Simulation summary

Crystal; Space group; Theory; Effective mass of electrons [m₀]; experiment
monoclinic I4In3Tl; Pm, monoclinic; r2SCAN meta-GGA; 0.28; -
tetragonal BaPb3S4; I4/mmm, tetragonal; r2SCAN+rVV10; 0.21; -
ludwigite-type BInMg2O5; -; r2SCAN meta-GGA; 0.40; -
monoclinic CaN3W; C2/m, monoclinic; r2SCAN meta-GGA; 1.18; -
SnS; Ama2; r2SCAN meta-GGA; 0.21; SnS (Pnma): electron mass 0.45 m_e (density-of-states, approximate)
tetragonal yttrium vanadate (YVO4); I41/amd, tetragonal; r2SCAN meta-GGA; 1.24; -
triclinic AsO8PSb2; P-1, triclinic; r2SCAN meta-GGA; 1.55; -
orthorhombic AlPS2Zn2; Imm2, orthorhombic; r2SCAN+rVV10; 0.39; -
InOI; Pmmn; r2SCAN+rVV10; 0.24; -
rhombohedral AsIn3SSe2; R3m, rhombohedral; r2SCAN meta-GGA; 0.11; -
chalcopyrite manganese germanium phosphide; -; r2SCAN+rVV10; 0.73; -
beta-silver mercuric iodide; -; r2SCAN+D4; 0.29; -